First-principles data

## orthorhombic ordered Cd0.75Hg0.25S0.25Se0.75 [Amm2]
hybrid DFT (HSE06) results
volume: 28.2 Å³ per atom

## monoclinic MoCrLa2O8 [C2], +3% axial strain in the [001] direction
TM results
largest spin moment on one atom: 1.684 μB

## orthorhombic CdCs2SeS [Ima2]
DFT (PBEsol) results
longitudinal speed of sound in a polycrystal: 2.534 km/s
transverse speed of sound in a polycrystal: 1.205 km/s
elastic Debye temperature: 122.7 K

## orthorhombic TaHf3N4 [Pmm2], +0.75% axial strain in the [100] direction
MACE-MPA-0 (machine-learned potential) results
volume: 11.4 Å³ per atom